Calculated properties

When the etch step (*Ge)2(*GeBr)GeBr → the surface without it + GeBr2(g) (GeBr2 leaving, with its neighbour's Br; once the site has reacted with 1 Br2) on bare Ge(100)-p(2×2) buckled-dimer surface (1.28 nm² cell) is calculated with RPBE//r2SCAN+rVV10 (remark: r2SCAN+rVV10 missed its lab check on barriers; a lower path may exist; for the first to leave a perfect terrace; the products lie above the transition state; the saddle covers only part of the step), the reaction barrier is 1.49 eV and the effective activation energy E<sub>a</sub>,eff (largest uphill climb from any state to a later one, desorption included) is 2.42 eV.